## monolayer WSi2N4 on Ta(111)
r2SCAN+rVV10 results
unrelaxed work of adhesion: 0.552 J/m^2
monolayer–substrate separation: 2.58 Å
WF of the contact: 3.93 eV
VL shift on addition of the two-dimensional layer: -0.973 eV